Computed values

AlB2-type ZrB2 was studied in DFT-PBEsol (remark: doubtful: two programs disagree under PBEsol), where its phonon-limited resistivity at 300 K equals 4.8 μΩ cm. As measured, it has a resistivity of 9.2 μΩ cm (hexagonal).
cubic SrCaPtAu intermetallic in F-43m was studied in DFT (r2SCAN), where its phonon-limited resistivity at 300 K equals 14.2 μΩ cm.
rhombohedral CdB (cadmium boride) in R-3m (lattice parameters set to MgB values) was studied in DFT (r2SCAN), where its phonon-limited resistivity at 300 K equals 6.7 μΩ cm.
Within DFT-PBEsol, VW in Pm-3m (1 + 1 superlattice) is found to have a phonon-limited resistivity at 300 K of 6.3 μΩ cm.
cubic Sc4NO3 in Pm-3m was studied in DFT-PBEsol, where its phonon-limited resistivity at 300 K equals 14.5 μΩ cm.
Within DFT (r2SCAN), trigonal ZnNiSb2 (zinc nickel antimonide) in P-3m1 is found to have a phonon-limited resistivity at 300 K of 18.4 μΩ cm.
trigonal OsPt2 intermetallic in P-3m1 was studied in DFT (r2SCAN), where its phonon-limited resistivity at 300 K equals 13.2 μΩ cm.
tetragonal YCu4Zn2 intermetallic in I4/mmm was studied in DFT (r2SCAN), where its phonon-limited resistivity at 300 K equals 15.3 μΩ cm.
Within DFT-PBEsol, Mg2ZrCu in I4/mmm is found to have a phonon-limited resistivity at 300 K of 35.6 μΩ cm.
Within DFT (r2SCAN), Ni2AgSn in P63/mmc is found to have a phonon-limited resistivity at 300 K of 9.7 μΩ cm.
orthorhombic ZrNbWAl9 intermetallic in Fmm2 was studied in DFT (r2SCAN) (remark: doubtful), where its phonon-limited resistivity at 300 K equals 40.6 μΩ cm.
Within DFT-PBEsol, orthorhombic Mg6ZnAl intermetallic in Amm2 is found to have a phonon-limited resistivity at 300 K of 10.3 μΩ cm.
V3W5 in P4/mmm was studied in DFT-PBEsol, where its phonon-limited resistivity at 300 K equals 4.6 μΩ cm.
Within DFT (r2SCAN), Y2Ir3Cu in R-3m is found to have a phonon-limited resistivity at 300 K of 38.2 μΩ cm.
Within DFT-PBEsol, trigonal Ti3Ta3Al2C4 (titanium tantalum aluminum carbide) in P3m1 is found to have a phonon-limited resistivity at 300 K of 34.2 μΩ cm.
rhombohedral perovskite LaCuO3 was studied in DFT (r2SCAN), where its phonon-limited resistivity at 300 K equals 27.6 μΩ cm.
Within DFT-PBEsol, AgPt5 in P4/mmm (on the lattice of AgAl5) is found to have a phonon-limited resistivity at 300 K of 18.5 μΩ cm.
HfNbMoN3 in P312 was studied in DFT-PBEsol, where its phonon-limited resistivity at 300 K equals 22.0 μΩ cm.
Ca2Cu3Sn in R-3m (on the lattice of Ca2Pt3Sn) was studied in DFT-PBEsol, where its phonon-limited resistivity at 300 K equals 22.6 μΩ cm.
Within DFT-PBEsol, orthorhombic Ti4C3 (titanium carbide) in Cmmm is found to have a phonon-limited resistivity at 300 K of 20.5 μΩ cm.
La2CdAl7 in P4mm was studied in DFT (r2SCAN), where its phonon-limited resistivity at 300 K equals 36.3 μΩ cm.
Within DFT (r2SCAN), orthorhombic TiMoAgAl intermetallic in Pmmm is found to have a phonon-limited resistivity at 300 K of 21.1 μΩ cm.
Within DFT-PBEsol, CaCo2BP in I4mm is found to have a phonon-limited resistivity at 300 K of 16.6 μΩ cm.
Within DFT-PBEsol, tetragonal ordered In0.5Ga0.5Te in P4/mmm is found to have a phonon-limited resistivity at 300 K of 24.5 μΩ cm.